Simulation summary

Formula & Space group & System & Theory & Average distance from each atom to its closest neighbor [Å] & Film thickness t from the outermost nuclear positions [Å] & Shortest interatomic distance [Å] \\
\hline
orthorhombic Ag$_3$Sn(100) slab & - & 4.8 Å slab & r2SCAN & 2.944 & 2.596 & 2.935 \\
Ca3Sc2HfAs6 & C2/m & (010) surface, 11.8 Å film & r2SCAN & 2.690 & 10.60 & 2.568 \\
Cs2K2HgSb2 & R-3m & (11-20) surface, 6.1 Å film & HSE06 & 3.224 & 3.664 & 2.685 \\
half-Heusler ErNiSb & F-43m & (110) surface, 6.6 Å film & PBEsol & 2.607 & 4.579 & 2.547 \\
RuCo$_3$(11$\bar{2}$0) slab & P$\bar{6}$m2, No. 187 & 6.4 Å slab & PBEsol & 2.386 & 5.099 & 2.335 \\
NiAu2 & I4/mmm & (110) surface, 8.0 Å film & PBEsol & 2.574 & 6.074 & 2.535 \\
zircon dysprosium vanadate(110) slab & - & 7.6 Å slab & PBEsol & 1.800 & 6.944 & 1.693 \\
Si$_3$C$_2$Ge(110) slab & Pmn2$_1$, No. 31 & 8.9 Å slab & r2SCAN & 1.944 & 8.000 & 1.769 \\
MnFe$_3$(110) slab & P4/mmm, No. 123 & 7.8 Å slab & PBEsol & 2.383 & 5.827 & 2.377 \\
Ti2NbAl3 & Cmmm & (100) surface, 9.9 Å film & r2SCAN & 2.776 & 7.973 & 2.746 \\
Y$_5$NiAu$_4$(101) slab & P4/mmm, No. 123 & 13.8 Å slab & r2SCAN & 2.882 & 13.26 & 2.524 \\
Ta$_2$Cr(001) slab & I4/mmm, No. 139 & 4.8 Å slab & r2SCAN & 2.598 & 2.738 & 2.598 \\
HfMoN$_2$(11$\bar{2}$0) slab & P$\bar{6}$m2, No. 187 & 4.4 Å slab & r2SCAN & 2.099 & 2.975 & 2.038 \\
HfAgGe$_2$(101) slab & P4/nmm, No. 129 & 7.1 Å slab & r2SCAN & 2.651 & 6.437 & 2.607 \\
BaAgF$_6$(11$\bar{2}$0) slab & R$\bar{3}$m, No. 166 & 7.5 Å slab & r2SCAN & 2.078 & 6.499 & 1.917 \\
RhCu$_4$Zn$_5$(110) slab & P4/mmm, No. 123 & 4.2 Å slab & r2SCAN & 2.540 & 2.463 & 2.528 \\